Formula	Symmetry	Case	Functional	Remark	Result
SiHCl3* dissociation into SiCl3* and H* on Si-terminated NbSi2(10-12) with 16.3 preadsorbed F atoms per nm²	-	lateral cell area: 1.53 nm²	RPBE//rev-vdW-DF2	the surface itself rearranges; the layer has a lower arrangement that the search missed; the barrier may be too high, as the path starts above the reactants' lowest state; the layer rearranges into a higher form than its reference, and a lower one may exist; may include a further rebuilding of the surface; the reactant is unbound in this method, so this means little	activation barrier from the adsorbed reactant 4.74 eV
amorphous InGaZnO4 with 6.9 OH/nm²	-	band of the C-C stretch of CH3 bonded to C (mixed with the O-C stretch of CH2 bonded to C and O; the higher in wavenumber of 2 such; one mode per cell) at the reacting site after the step O-H* + Si(OEt)4 → O-Si(OEt)3* + EtOH, A_cell = 1.2 nm²	r2SCAN+rVV10	such values missed their lab check in r2SCAN+rVV10; one small patch, and a learned potential made the glass; the product may have lower forms	harmonic wavenumber 1083 cm-1
CoCp2 adsorbed on bare bixbyite In2O3(111)	-	coverage 0.56 × 10¹⁴ cm⁻², molecular state	RPBE-D3//r2SCAN+rVV10	not checked against measurements; a self-trapped state could be lower; the gap nearly closes, so it's sensitive to the cell and method	adsorption energy (negative if bound) -1.69 eV
aluminum nitride (AlN)	-	Pd substitutional on Al, total magnetic moment 2 μB for q = -1 and 1 μB for q = -2	r2SCAN + one-dimensional multiphonon theory with HSE06 coupling	from an extrapolated curve; other routes probably dominate; such values missed their lab check badly, and real capture can be far faster	direct multiphonon capture cross-section at 300 K (electron capture at charge -1) 2.7e-22 cm²
Si/Rh(110) penetration TS	-	1.6 Si per nm², connecting the most stable surface site and the most stable site between 2.15 and 4.3 Å deep	rev-vdW-DF2	a whole plane shifted sideways, so it may depend on the slab's size; the saddle leads to a state with a displaced host atom	vibrational frequency of Si in the fixed host (lower of two modes across the path) 385 cm⁻¹; vibrational frequency of Si in the fixed host (higher of two modes across the path) 459 cm⁻¹
diniobium nitride (Nb2N)	No. 162	Pt substitutional on Nb	optB86b-vdW on r2SCAN geometries	not checked against measurements	solution energy (against bulk Pt and bulk Nb) 2.39 eV
the reaction Rh(CH2CHCH2)(CO)2* → Rh(CH2CHCH)(CO)2* + H* on Si-terminated MnP-type RhSi(011) (axes b < a < c) precovered with 20.2 Rh per nm²	-	1.58 nm² cell	r2SCAN+rVV10//rev-vdW-DF2	the same calculation in rev-vdW-DF2 missed its lab check on clean surfaces' barriers; an adsorbed state may be short-lived; it may split as it lands; the barrier may be too high, as the path starts above the reactants' lowest state	activation barrier from the adsorbed reactant 0.94 eV
gas-phase dissociative ionization e⁻ + GaCl(NMe2) → GaCl + NMe2⁺ (rearranged) + 2 e⁻	-	-	r2SCAN-D4//ωB97X-D3(BJ)	not checked against measurements	thermochemical threshold energy at 0 K 6.83 eV
amorphous Ga-Zn oxide (Ga:Zn = 1:5)	-	O atom (bonded to 1 Ga and 2 Zn; 2.83 Å from the defect) at interstitial H (charge +1; as a hydroxyl; nearest metals Zn at 2.5 Å, Ga at 2.5 Å, Zn at 2.5 Å, Zn at 2.6 Å and Zn at 2.7 Å)	HSE06 on r2SCAN geometries	such values missed their lab check; a learned potential made the glass	quadrupole coupling C_Q of ¹⁷O 4.24 MHz
β-phase Ga2O3 (010) facet with a hydroxyl layer of 5.8 terminally bound and 5.8 bridge-bonded OH per nm²	-	C atom (in C8H24N4Ta; bonded to 3 H and N; one of 8 alike) of the adsorbed product of the step O-H* + Ta(NMe2)5 → O-Ta(NMe2)4* + HNMe2, coverage 0.73 × 10¹⁴ cm⁻²	r2SCAN ΔSCF on r2SCAN+rVV10 geometries	its lab check passed, but had no case like this; the product may have lower forms	core-level C 1s binding energy (from the vacuum level of the adsorbate-free surface, calibrated to one measured line) 290.19 eV
NbAl3	I4/mmm	B trapped at a vacancy of Al, the lowest of the inequivalent Al sites, B next to 4 Nb and 8 Al, including the vacancy's formation, B taken from α-rhombohedral B, removed Al referred to the pure element	r2SCAN+rVV10 on rescaled r2SCAN geometries	not checked against measurements	solution energy (without zero-point energy) 1.92 eV
hydroxylated (-111) surface of monoclinic HfO2 with 2.3 terminal and 2.3 bridging OH groups per nm²	-	O atom (bonded to C and Hf, and to Hf of the surface; one of 2 alike) of intact adsorbed Hf(OtBu)4, coverage 0.57 × 10¹⁴ cm⁻²	HSE06 ΔSCF on r2SCAN+rVV10 geometries	its lab check passed, but had no case like this	core-level O 1s binding energy (from the vacuum level of the adsorbate-free surface, calibrated to one measured line) 536.02 eV; core-level O 1s binding-energy shift (relative to the substrate's own line) 0.82 eV
the reaction Mo(N(CH3)2)4* → Mo(N(CH3)2)3* + N(CH3)2* on Mo(321) precovered with 13.2 O per nm²	-	1.67 nm² cell	RPBE//rev-vdW-DF2	the layer has a lower arrangement that the search missed	activation barrier from the adsorbed reactant 0.01 eV; energy of the transition state relative to the gas-phase reactant -0.27 eV
outward diffusion of N at the Si-terminated hexagonal MoSi2(10-11) surface	-	the most weakly bound atom of an adsorbed layer of 5.6 N atoms/nm² (4 per cell), with the others left on the surface, from its most stable site 2.15 to 4.3 Å deep to that up to 2.15 Å deep	BEEF-vdW + harmonic transition-state theory on rescaled rev-vdW-DF2 geometries and vibrations	not checked against measurements; the layer reconstructs the surface, and other reconstructions may be lower; a lower route may have been missed	log10 of the rate constant in s⁻¹ (200 °C) 6.5; log10 of the rate constant in s⁻¹ (300 °C) 7.6; log10 of the rate constant in s⁻¹ (400 °C) 8.5
bare C54-TiSi2(001)	-	recoil ejection of Si from the surface, kick 25° from the outward normal at a random open azimuth to the Si atom, which has 4 Si-Ti and 3 Si-Si bonds to the surface and is outermost, 1.57 nm² cell at 0 K	r2SCAN molecular dynamics	not checked against measurements; a weaker kick sends it skimming sideways, and might free it in the end; from the kinematics of one elastic head-on hit from behind, so not a sputtering threshold	minimum He ion energy to give the threshold recoil 17.7 eV; minimum Ne ion energy to give the threshold recoil 7.95 eV; minimum Ar ion energy to give the threshold recoil 7.98 eV; minimum Kr ion energy to give the threshold recoil 10.3 eV; minimum Xe ion energy to give the threshold recoil 13.3 eV; minimum electron energy to give the threshold recoil 91.0 keV
gold (Au)	No. 225	(111) cleavage with Ni replacing Au atoms at the fracture plane, Γ_Ni = 3.39 nm⁻² (1 per 4 primitive 2D cells), cell charge q = 0, cleaved between atomic planes spaced by 2.38 Å	PBEsol on rescaled r2SCAN geometries	not checked against measurements; may be of another magnetic state	change in the rigid work of separation per Ni atom (from the pure crystal's) 0.62 eV; peak traction (in rigid separation, estimated at r2SCAN's peak opening) 18.7 GPa; relative change in the peak traction (from the pure crystal's, estimated at r2SCAN's peak opening) 21.3 %
α-Al2O3	R-3c	interstitial Cu, charge +2, 1 unpaired electron	r2SCAN	-	on-site force constant of Cu (softest direction) 15.0 eV/Å²; on-site force constant of Cu (intermediate direction) 19.7 eV/Å²; on-site force constant of Cu (stiffest direction) 29.5 eV/Å²
surface reaction Al(CH3)3(ad) → Al(CH3)2(ad) + CH3(ad) on Al-terminated Al3Ta(110) after deposition of 17.2 Al atoms/nm²	-	lateral cell area: 1.4 nm²	RPBE//rev-vdW-DF2	the surface itself rearranges	activation barrier from the adsorbed reactant 0.25 eV; reverse activation barrier from the separately adsorbed products 0.30 eV; energy of the transition state relative to the gas-phase reactant 0.28 eV
Ir(111) with no preadsorbed species	-	band of the bend of CH bonded to two C and Co (the 5th highest in wavenumber of 6 such; 2 modes per cell) at the reacting site after the step CoCp(CO)2 → Co(C5H5)(CO)* + CO*, A_cell = 1.0 nm²	r2SCAN+rVV10	not checked against measurements; the product may have lower forms	infrared intensity (per cell, field normal to the surface) 2.2 km/mol
a shorted capacitor of tetragonal (P4mm) BaTiO3 (001) between Pt(001) electrodes	-	25 cation planes thick, ending in BaO, fcc Pt strained to fit the film, abrupt single-domain model, at the interface that the polarization points away from	r2SCAN+rVV10	not checked against measurements	areal density of contacts from the film's O to the electrode's Pt 6.4 per nm²; shortest length of contacts from the film's O to the electrode's Pt 2.10 Å; mean length of contacts from the film's O to the electrode's Pt 2.10 Å; areal density of contacts from the film's Ba to the electrode's Pt 31.8 per nm²; shortest length of contacts from the film's Ba to the electrode's Pt 2.89 Å; mean length of contacts from the film's Ba to the electrode's Pt 3.55 Å
β-Si3N4	P63/m	Mg on Si's site next to Si on N's site, on the N site with 3 Si neighbours at a mean 1.74 Å, net spin 1 μB at charge +2 and 0 μB at charge +1, in a metastable form at charge +1	HISS	it has rearranged away from the named sites	mass-weighted displacement ΔQ between the charge states (+2/+1) 2.29 amu^½ Å; largest displacement of an atom between the charge states (+2/+1) 0.23 Å
amorphous phase of In-Ga-Zn-O with 1:4:1 cation stoichiometry	-	O atom (neighbours Ga at 1.87 Å (which has 4 O), Zn at 1.93 Å (4 O), In at 2.23 Å (6 O); 1.43 Å from the defect) at an O vacancy (charge +2; the missing O was bonded to 2 Ga and 1 Zn; nearest metals Zn at 2.0 Å, Ga at 2.3 Å, Ga at 2.6 Å, In at 3.0 Å and Ga at 3.7 Å), spectral broadening 1 eV, measured ZnO peak used as the energy calibration standard	LAK with a full core hole on r2SCAN geometries	not checked against measurements; a learned potential made the glass; includes a lasting rearrangement of the glass	peak cross-section of the O K-edge absorption (1st of 3 peaks) 1.19 Mb; peak cross-section of the O K-edge absorption (2nd of 3 peaks) 0.78 Mb; peak cross-section of the O K-edge absorption (3rd of 3 peaks) 0.37 Mb
amorphous Hf2Si2O5N2 network	-	one N2 molecule, at one cell's bottleneck, in a ring of 4 Hf, 2 Si, 1 N and 5 O atoms, centred 1.08 Å from the nearest atom of the undisturbed glass, closest contact N to O 2.35 Å	PBE0-D3(BJ) on r2SCAN+rVV10 geometries	not checked against measurements; a learned potential made the glass; bonds of the glass change; for the intact gas, which may also react with the glass; the barrier is only a lower bound for its path	barrier to permeation (highest point of the easiest path through the glass, relative to the free gas) 4.01 eV; barrier to diffusion (highest point of the easiest path through the glass, relative to the lowest site) 4.54 eV
Al(CH3CH(CH2)CH3)2* → Al(CH3CH(CH2)CH3)* + CH3CH(CH2)CH3* at the Al-terminated NiAl (100) surface	-	-	rev-vdW-DF2	the saddle has no imaginary mode on a rigid slab; the barrier may be too low, as DFT didn't follow the whole path	Al-C distance in the transition state (breaking bond) 2.68 Å; net Bader charge on the adsorbate in the transition state -0.62 e; zero-point correction to the forward barrier 0.00 eV